Ca2YSbO6 (R-3) was studied in HSE06, where its calculated min. direct gap equals 6.10 eV.
NaScSi2O6 pyroxene was studied in HSE06, where its net magnetization equals 0.00 Bohr magnetons per atom.
CuSb2As (P4mm) was studied in r2SCAN, where its net magnetization equals 0.00 Bohr magnetons per atom.
Within r2SCAN, BaCuS3 (P2_1) is found to have a volume per atom of 24.5 Å³/atom.